Computed values

Compound, Symmetry, Theory, Result
PbK2I2F2, #139, r²SCAN+rVV10, mh (∥ ab) 0.86 mₑ
NbBiF10, #2, r²SCAN+rVV10, mh* along a 2.8 mₑ; hole effective mass at 2° from the normal to the ac plane 22 mₑ
CsCmTe2, #166, r²SCAN+rVV10, mh (∥ ab) 0.47 mₑ; hole eff. mass (c direction) 3.5 mₑ
NaGe3P3, Pmc21, DFT (r2SCAN), hole eff. mass (c direction) 0.57 mₑ; mh* (∥ b) 1.2 mₑ; mh* along a 1.7 mₑ
Ca2CdTeO6, P21/c, DFT (r2SCAN), hole effective mass at 8° from the normal to the ab plane 2.0 mₑ; mh* (∥ b) 6.3 mₑ; effective mass of holes at 8° to the a-axis 7.3 mₑ
CeK2Te3O12, #166, DFT (r2SCAN), mh (∥ ab) 3.9 mₑ; hole eff. mass (c direction) 1.3 mₑ
kasolite (PbUSiO6·H2O), -, DFT (r2SCAN), hole mass mh at 16 degrees from [101] 2.0 mₑ; mh* (∥ b) 3.1 mₑ; hole mass mh at 21 degrees from [10−1] 20 mₑ
K6OSe2, #164, r²SCAN+rVV10, mh (∥ ab) 10 mₑ; hole eff. mass (c direction) 7.8 mₑ